Calculated properties

formula	symmetry	case	method	minimum Fe–Fe separation [angstrom]
monoclinic Mg<sub>2</sub>FeCu<sub>7</sub>In<sub>2</sub>	Pm, #6	large pair separation	r2SCAN	4.951
orthorhombic FeW<sub>7</sub>B<sub>4</sub>	Imma, #74	middle impurity pair	r2SCAN	4.118
Sc6FeRu8Sn3	Cm	middle pair	r2SCAN	4.507
trigonal Fe<sub>2</sub>Co<sub>19</sub>Pd<sub>9</sub>	P321, #150	large pair separation	r2SCAN	5.080
monoclinic Ti<sub>4</sub>Ag<sub>2</sub>Al<sub>9</sub>Fe	Cm, #8	close dopant pair	r2SCAN	2.693
tetragonal Ag<sub>10</sub>FeCu<sub>5</sub>	P4mm, #99	middle impurity pair	r2SCAN	4.075
Ir9FeSn8	C2/m	close pair	PBEsol	3.361
orthorhombic Ti<sub>9</sub>Fe<sub>2</sub>Au<sub>16</sub>	Imm2, #44	middle impurity pair	r2SCAN	3.435
Nb8FeCo7Si8	Fmm2	close pair	r2SCAN	3.978
monoclinic Mg<sub>2</sub>Zn<sub>5</sub>FeSe<sub>4</sub>Te<sub>4</sub>	Cm, #8	close dopant pair	r2SCAN	3.995